Task: estimate the PBEsol result for Al₃AsInSb₃ (R3m).
Answer: a-axis length 8.654 Å, c 10.63 Å, density 4.596 g/cm³, avg. NN distance r_NN 2.587 Å and shortest interatomic contact 2.516 Å

Task: estimate the PBEsol result for Ag₃CuSn₂ (Immm).
Answer: a-axis length 4.094 Å, lattice parameter b 4.180 Å, c 13.20 Å, density 9.179 g/cm³, avg. NN distance r_NN 2.747 Å and shortest interatomic contact 2.731 Å

Task: estimate the PBE result for Ge substituting for Sb in AuSb2 (Pa-3) (1 in 16).
Answer: a-axis length 6.746 Å, average of the 4 shortest interatomic distances from the doping site 2.716 Å and volume change per atom -1.492 %

Task: estimate the PBE result for GaSb-I.
Answer: a-axis length 6.215 Å, density 5.297 g/cm³, avg. NN distance r_NN 2.691 Å and mean bond length at the Sb site for 4-fold coordination 2.691 Å
Experimentally, it has a = 6.095 Å (sphalerite, 298 K) and a density of 5.6137 g/cm³ (single crystal, 298 K).